K2Fe2PdO5 (Imma) was studied in r²SCAN, where its net magnetic moment μ equals 0.00 Bohr magnetons per atom.
RbGdHgS3 (Cmcm) was studied in r²SCAN, where its shear modulus G equals 16 GPa and its Young's modulus equals 40 GPa.